CdZnGa4Se4S4 (P-42m) was studied in r2SCAN, where its E_f equals -0.79 eV/atom.
Within HSE06, CrTa12O33 (C2) is found to have a theoretical band gap of 3.02 eV.
TiO (Pmmn) was studied in r2SCAN, where its mass density equals 4.96 g cm⁻³, its crystal binding energy relative to isolated atoms equals 6.51 eV/atom and its DOS at EF equals 0.127 per eV per atom. In experiments on TiO (phase not stated), the density is 4.888 g/cm³ (298 K) and the cohesive energy is 1238.8 kJ/mol (atomisation enthalpy at 298 K).
Within r2SCAN+rVV10, Pt3In4Sn (R-3m) is found to have a mean atomic volume of 20.8 Å³/atom.
PmNiSi2 (Cmcm) was studied in r2SCAN, where its mean atomic volume equals 16.9 Å³/atom.
The (010) surface of SiB12C2 (Cm) was studied in r2SCAN, where its surface energy γ equals 3.17 J/m2.
Within r2SCAN, Mg4Ta3Mo6Ga2C6 (C2/m) is found to have a theoretical band gap of 0.00 eV.
Mg4ON2 (Fd-3m) was studied in HSE06, where its theoretical band gap equals 1.40 eV.
Within r2SCAN+rVV10, Ba3VSe5 (P6_3/mcm) is found to have a theoretical band gap of 0.00 eV.
Within PBEsol, double perovskite La2MgTiO6 is found to have a net magnetic moment μ of 0.00 μB per atom.
Within r2SCAN, rosiaite-type SrSb2O6 is found to have a net magnetic moment μ of 0.00 μB per atom.
trirutile-type Bi2MgO6 was studied in r2SCAN+rVV10, where its mass density equals 7.88 g cm⁻³, its energy relative to the most stable decomposition products equals 13 meV per atom and its crystal binding energy relative to isolated atoms equals 4.12 eV/atom.
Within r2SCAN+U, Ca8Mo7O28(BO3) (P1) is found to have a K0 of 77 GPa.
a (01-18)-oriented Zr4SiCN4 surface (R3m) was studied in r2SCAN, where its surface energy γ equals 2.22 J/m2.
Within r2SCAN+rVV10, Al3SbTe3 (Pna21) is found to have an E_f of -0.42 eV/atom.
Within r2SCAN, a (10-10)-oriented LiThCu4 surface (P6_3mc) (remark: on (10−10), C next to Th, H to Cu) is found to have a dissociative chemisorption energy of CH4 with fragments on neighbouring sites at the r²SCAN level of -0.29 eV.
Within HSE06, CuSc4Nb5O20 (P2/c) is found to have a theoretical band gap of 2.22 eV.
Within HSE06, Pb3O4 (Pbam) is found to have a net magnetic moment μ of 0.00 μB per atom.
Within r2SCAN, KLiTa4Te3 (P4/mmm) is found to have a mass density of 8.62 g cm⁻³, an energy relative to the most stable decomposition products of 36 meV per atom, a crystal binding energy relative to isolated atoms of 5.13 eV/atom and a DOS at EF of 0.38 per eV per atom.
Within r2SCAN, Föppl-structure Li2O2 is found to have an E_f of -1.53 eV/atom. In experiments on it, the formation enthalpy is -1.65 eV/atom (hexagonal).
Within r2SCAN, Ni5Pt6 (R-3m) is found to have a mass density of 16.25 g cm⁻³, an energy relative to the most stable decomposition products of 47 meV per atom, a crystal binding energy relative to isolated atoms of 5.30 eV/atom and a DOS at EF of 0.59 per eV per atom.
Within r2SCAN+rVV10, a (3 3 1)-oriented PrIrTe surface (F-43m) is found to have a surface energy γ of 1.14 J/m2.
CaEu2Zn (P4/mmm) was studied in r2SCAN, where its elastic shear modulus equals 16 GPa and its elastic modulus (E) equals 39 GPa.
CaSnF6 (P2_1/c) was studied in r2SCAN, where its electron DOS mass equals 0.78 m₀, its m*_DOS,h equals 34.79 m₀, its smallest splitting between the lowest and next conduction bands near the conduction band minimum equals 0.68 eV, its electron effective mass in the lightest direction equals 0.79 m₀, its effective electron mass mn* in the direction of largest mass equals 0.81 m₀ and its splitting between the spin-up and spin-down conduction band minima equals 0.00 eV.